First-principles data

LDA predicts that a neutral Ti vacancy (site 4 of 4) in Ti4GeSb7 [Pm] (24-atom cell) has a DOS within ~0.4 eV of E_F of 0.517 states/eV per atom. HSEsol+SOC predicts that Zr-site Sn (Sn_Zr) in Zr2Hf3C2N3 [C2/m, No. 12] (substituted fraction x = 1/6) has a DOS within ~0.4 eV of E_F of 0.197 states/eV per atom. r2SCAN gives the (100) surface of YMoN3 [Ama2] (7.4 Å film) a surface energy of 1.30 J/m^2. PBEsol+U+D4 predicts that Ag substituting for Cd in UCdO4 [R-3m] (1 in 4) has a net spin magnetization integrated over the cell of 1 μB and a max. atomic spin moment m_s of 0.382 μB. GAM predicts that Ca-site Lu (Lu_Ca) (12-fold site) in Zn2Au2Ca3Sb4 [P-3m1, No. 164] (substituted fraction x = 1/9) has a DOS within ~0.4 eV of E_F of 0.280 states/eV per atom. PET-MAD-S 1.6 (machine-learned potential) gives Ba8Sb3AsH4 [I4mm] a compression modulus of 32 GPa. HSE06 gives neutral Ag on the Pd site (Ag_Pd) (site 1 of 4) in Zn2AgPd8 [C2/m, No. 12] (relative to the pure elements, supercell of 33 atoms) (remark: doubtful: it includes the strain energy of another functional's geometry) a ΔE_f of 0.18 eV. PBEsol gives the (100) facet of EuOBr [P4/nmm, No. 129] (9.9 Å thick) a calculated band gap E_g of 0.00 eV. r2SCAN predicts that B-site S (S_B) in Pt2B [P63/mmc, No. 194] (substituted fraction x = 1/8) has an a of 3.011 angstrom, a unit-cell parameter c of 10.13 angstrom, an average bond length at the dopant site (6 nearest neighbors) of 2.321 angstrom and a relative change in volume per atom of 3.697 %. mBEEF predicts that the (100) surface of CaRhSi [P4/nmm] (6.1 Å film) (remark: doubtful) has a DOS within ~0.2 eV of E_F of 0.634 states/eV per atom. PBEsol gives ordered Li3PTe1.5Se2.5 [P1, No. 1] a Hill-averaged shear modulus G_H of 6.91 GPa, a modulus of elasticity (Hill average) of 18.76 GPa, a maximum zone-centre vibrational frequency of the computational cell of 428.1 cm^-1, an energy relative to the composition-weighted average of Li3PSe4 and Li3PTe4 in their Pmn21 forms of 1.421 meV atom⁻¹, a Hill-averaged Poisson ratio of 0.358 and an isotropic aggregate V_P of 2.898 km/s. r2SCAN predicts that Zr2TaNb3N2 [Imma] has a mean nearest-neighbor distance d_NN(Ta) of 2.101 angstrom. HISS predicts that the (100) facet of EuC2 [I4/mmm, No. 139] (9.5 Å thick) has a DOS within ~0.2 eV of E_F of 0.308 states/eV per atom, a spin polarization P close to the Fermi level of 77.55 % and a max. atomic spin moment m_s of 6.847 μB. HSE12 predicts that the (100) facet of AlPt2CaSi [P4/nmm, No. 129] (12.4 Å thick) (remark: doubtful: it includes the strain energy of another functional's geometry) has a surface energy of 1.11 J/m^2. r2SCAN gives a neutral vacant Ta site (Va_Ta) (14-fold site) in CrTa8 [I4/mmm, No. 139] (27-atom simulation cell) a DOS within ~0.4 eV of E_F of 1.208 states/eV per atom. r2SCAN gives neutral Se on the Sn site (Se_Sn) in SnCuAg2Se4 [I-42m, No. 121] (32-atom simulation cell) a DOS within ~0.4 eV of E_F of 0.499 states/eV per atom. LDA predicts that ordered Y3GeSe1.5S0.5 [P-1, No. 2] has a DOS within ~0.4 eV of E_F of 0.293 states/eV per atom. PET-MAD-S 1.6 (machine-learned potential) predicts that RhKSe2 [R-3m, No. 166] has a stiffness matrix element C44 of 33.12 GPa and a Hill-averaged Poisson ratio of 0.264. BLYP gives the (110) facet of CsCl-type RuV (16.8 Å thick) a DOS within ~0.2 eV of E_F of 1.508 states/eV per atom. r2SCAN gives the (110) facet of ZnCa [Pm-3m, No. 221] (20.4 Å thick) a surface energy of 0.71 J/m^2. SG4 predicts that the (100) surface of NbRh [Pmma] (13.6 Å film) has a DOS within ~0.2 eV of E_F of 0.729 states/eV per atom. OFR2 gives GaAuMg6 [I4/mmm, No. 139] (remark: doubtful: it includes the strain energy of another functional's geometry) an enthalpy of formation of -0.16 eV per atom. r2SCAN+D3(BJ)-ATM predicts that a neutral vacant I site (Va_I) (site 2 of 4) in a sheet of ordered Zr0.5Ti0.5I2 (36-atom simulation cell) has a VBM depth below vacuum of 4.22 eV. r2SCAN+rVV10 gives a neutral vacant Fe site (Va_Fe) (site 1 of 3) in Fe3RuSr4O12 [P4/mmm, No. 123] (40-atom simulation cell) a DOS within ~0.4 eV of E_F of 0.204 states/eV per atom, a spin polarization P close to the Fermi level of 53.69 %, a net spin magnetization integrated over the cell of 23.84 μB and a max. atomic spin moment m_s of 2.969 μB.